Calculated properties

[PBEsol] GaAlCu4Y [I-4m2, no. 119]: D(E) averaged from about 0.4 eV below to about 0.4 eV above EF = 0.346 states/eV per atom, mixing energy relative to YCu4Al2 and YCu4Ga2 in the I4/mmm structure = -6.253 meV atom⁻¹
[r²SCAN+D3(BJ)-ATM] Sr5Pd2Sn [Fmmm]: D(E) averaged from about 0.4 eV below to about 0.4 eV above EF = 0.563 states/eV per atom
[r2SCAN] L10 IrTa, Nb replacing Ta (NbTa), 25% Nb: D(E) averaged from about 0.4 eV below to about 0.4 eV above EF = 0.733 states/eV per atom
[r2SCAN] Ni7Fe2 [P-31m, no. 162], neutral Ni antisite on the Fe site (NiFe), 27-atom cell: D(E) averaged from about 0.4 eV below to about 0.4 eV above EF = 0.933 states/eV per atom, spin polarization near EF = -65.75 %, cell spin magnetic moment = 29.74 Bohr magnetons, max. atomic spin moment ms = 3.057 Bohr magnetons
[LDA] Sc3Te4 [Pbam], neutral Sc vacancy (site 2 of 2), 28-atom cell: D(E) averaged from about 0.4 eV below to about 0.4 eV above EF = 0.201 states/eV per atom
[BEEF-vdW] GaFe4Sc [F-43m, no. 216]: D(E) averaged from about 0.4 eV below to about 0.4 eV above EF = 0.901 states/eV per atom, spin polarization near EF = -26.46 %, max. atomic spin moment ms = 1.927 Bohr magnetons
[MS-PBEl] pentamolybdenum trisilicide [C2/c, no. 15]: D(E) averaged from about 0.4 eV below to about 0.4 eV above EF = 0.629 states/eV per atom
[HISS] VCo3 [Pm-3m], Hf substituting for V, 25% Hf: D(E) averaged from about 0.4 eV below to about 0.4 eV above EF = 0.226 states/eV per atom
[HSE06] La6NSe3S2 [C2/m, no. 12], neutral S self-interstitial (S_i), 36-atom cell: D(E) averaged from about 0.4 eV below to about 0.4 eV above EF = 0.306 states/eV per atom
[r2SCAN] ScZrRuIr [F-43m], W substituting for Sc, 1 in 8: D(E) averaged from about 0.4 eV below to about 0.4 eV above EF = 0.585 states/eV per atom
[PBEsol] ordered Sr0.5Ca1.5Zn [P4mm, no. 99], neutral missing Ca atom (VCa) (13-fold site), 24-atom cell: D(E) averaged from about 0.4 eV below to about 0.4 eV above EF = 0.908 states/eV per atom
[r2SCAN] niobium gallium carbide MAX phase: D(E) averaged from about 0.4 eV below to about 0.4 eV above EF = 0.385 states/eV per atom
[rev-vdW-DF2] NbMo3S4Se4 [Pmm2]: D(E) averaged from about 0.4 eV below to about 0.4 eV above EF = 0.335 states/eV per atom
[HSE06] Fe2La2CSi2 [C2/m, no. 12]: D(E) averaged from about 0.4 eV below to about 0.4 eV above EF = 0.302 states/eV per atom
[LDA] Hf4SiN3 [P6_3/mmc, no. 194], neutral missing Hf atom (VHf) (6-fold site), 48-atom cell (remark: doubtful): D(E) averaged from about 0.4 eV below to about 0.4 eV above EF = 0.261 states/eV per atom
[MS-PBEl] Zr6PdIn [Pm-3]: D(E) averaged from about 0.4 eV below to about 0.4 eV above EF = 1.051 states/eV per atom
[MS-PBEl] RhTi2Si2 [P4/mbm, no. 127], neutral Si antisite on the Rh site (SiRh), 30-atom cell: D(E) averaged from about 0.4 eV below to about 0.4 eV above EF = 0.604 states/eV per atom
[PBEsol] A15 AuNb3, La replacing Nb (LaNb), 8.33% La: D(E) averaged from about 0.4 eV below to about 0.4 eV above EF = 1.024 states/eV per atom
[HSE06] Ni2IrSb6 [P-31m, no. 162], Co replacing Ni (CoNi), 1 in 6: D(E) averaged from about 0.4 eV below to about 0.4 eV above EF = 0.292 states/eV per atom
[MS-B86bl] zirconium disilicide [C2/c, no. 15], Cd replacing Zr (CdZr), 1 in 10: D(E) averaged from about 0.4 eV below to about 0.4 eV above EF = 0.231 states/eV per atom
[r²SCAN+SOC] Zn4Cu3La2Mg [P-4m2, no. 115], neutral Cu antisite on the Zn site (CuZn) (site 1 of 3), 40-atom cell: D(E) averaged from about 0.4 eV below to about 0.4 eV above EF = 0.678 states/eV per atom
[r2SCAN] ZnNi4Y2Ge3 [C222, no. 21], Al replacing Ni (AlNi) (site 2 of 3), 1 in 12: D(E) averaged from about 0.4 eV below to about 0.4 eV above EF = 0.540 states/eV per atom
[PBEsol] PdRh2 [P-3m1, no. 164], neutral B at an interstitial site (B_i), 27-atom cell: D(E) averaged from about 0.4 eV below to about 0.4 eV above EF = 1.443 states/eV per atom
[r2SCAN] Mo2V2Ge3Si5 [Amm2, no. 38], Fe replacing vanadium (Fe_V) (next to 3 Ge and 7 Si), 1 in 6: D(E) averaged from about 0.4 eV below to about 0.4 eV above EF = 0.314 states/eV per atom